First-principles data

With dielectric-dependent PBE0, we obtain for the a-Ga0.7Si0.3O1.65/4H-SiC heterojunction (remark: a learned potential made the glass) a theoretical insulator band gap of 6.033 eV.
Calculations on the a-Nd0.7Ta0.3O1.8/GaN heterojunction with dielectric-dependent PBE0 (remark: a learned potential made the glass; 4f levels left out) yield a theoretical insulator band gap of 5.537 eV.
With dielectric-dependent PBE0, we obtain for the a-P0.8Si0.2O2.06N0.23/GaN heterojunction (remark: a learned potential made the glass) a theoretical insulator band gap of 8.946 eV.
Calculations on amorphous P2Zr2O9 on GaN with dielectric-dependent PBE0 (remark: a learned potential made the glass) yield a theoretical insulator band gap of 7.614 eV.
With dielectric-dependent PBE0, we obtain for the a-Hf0.9Si0.1O2/1L-WSe2 heterojunction (remark: a learned potential made the glass; this method failed its lab check) a theoretical insulator band gap of 6.480 eV.
Calculations on the a-Sn0.6Zr0.4O2/4H-SiC heterojunction with dielectric-dependent PBE0 (remark: a learned potential made the glass) yield a theoretical insulator band gap of 4.272 eV.
Calculations on amorphous Al0.8B0.2O1.09N0.27 on GaN with dielectric-dependent PBE0 (remark: a learned potential made the glass) yield a theoretical insulator band gap of 6.434 eV.
With dielectric-dependent PBE0, we obtain for the a-Sc2O3/GaN heterojunction (remark: a learned potential made the glass) a theoretical insulator band gap of 5.777 eV.
With dielectric-dependent PBE0, we obtain for amorphous P0.8Ta0.2O2.5 on GaN (remark: a learned potential made the glass) a theoretical insulator band gap of 7.364 eV.
Calculations on the a-Zr0.6Ga0.4O1.8/Si heterojunction with dielectric-dependent PBE0 (remark: a learned potential made the glass; this method failed its lab check) yield a theoretical insulator band gap of 5.523 eV.
With dielectric-dependent PBE0, we obtain for the a-Ge0.9Ga0.1O1.95/1L-WSe2 heterojunction (remark: a learned potential made the glass; this method failed its lab check) a theoretical insulator band gap of 6.626 eV.
Calculations on amorphous Si0.9Zn0.1O1.9 on GaN with dielectric-dependent PBE0 (remark: a learned potential made the glass) yield a theoretical insulator band gap of 8.902 eV.
With dielectric-dependent PBE0, we obtain for the a-Nd0.8Ti0.2O1.6/Si heterojunction (remark: a learned potential made the glass; this method failed its lab check; 4f levels left out) a theoretical insulator band gap of 5.161 eV.
Calculations on amorphous La0.6Zr0.4O1.7 on SiGe3 with dielectric-dependent PBE0 (remark: a learned potential made the glass; this method failed its lab check) yield a theoretical insulator band gap of 5.549 eV.
Calculations on the a-Hf0.7Si0.3O2/1L-MoSe2 heterojunction with dielectric-dependent PBE0 (remark: a learned potential made the glass; this method failed its lab check) yield a theoretical insulator band gap of 6.900 eV.
With dielectric-dependent PBE0, we obtain for amorphous Ga0.6Ti0.4O1.7 on 4H-SiC (remark: a learned potential made the glass) a theoretical insulator band gap of 5.566 eV.
With dielectric-dependent PBE0, we obtain for amorphous Al0.8Hf0.2O1.16N0.29 on GaN (remark: a learned potential made the glass) a theoretical insulator band gap of 5.815 eV.
With dielectric-dependent PBE0, we obtain for the a-Lu0.9Hf0.1O1.55/GaN heterojunction (remark: a learned potential made the glass) a theoretical insulator band gap of 5.819 eV.
With dielectric-dependent PBE0, we obtain for amorphous La0.9Hf0.1O1.55 on Si (remark: a learned potential made the glass; this method failed its lab check) a theoretical insulator band gap of 5.158 eV.
With dielectric-dependent PBE0, we obtain for the a-Hf0.9Si0.1O2/4H-SiC heterojunction (remark: a learned potential made the glass) a theoretical insulator band gap of 6.477 eV.
Calculations on the a-ScO1.09N0.27/Si heterojunction with dielectric-dependent PBE0 (remark: a learned potential made the glass; this method failed its lab check) yield a theoretical insulator band gap of 4.258 eV.
With dielectric-dependent PBE0, we obtain for amorphous Sc0.7Al0.3O1.5 on Si (remark: a learned potential made the glass; this method failed its lab check) a theoretical insulator band gap of 6.298 eV.
With dielectric-dependent PBE0, we obtain for the a-Ta2Zr2O9/InAlAs2 heterojunction (remark: a learned potential made the glass; this method failed its lab check) a theoretical insulator band gap of 5.551 eV.
With dielectric-dependent PBE0, we obtain for the a-Y0.9Sc0.1O1.5/4H-SiC heterojunction (remark: a learned potential made the glass) a theoretical insulator band gap of 5.652 eV.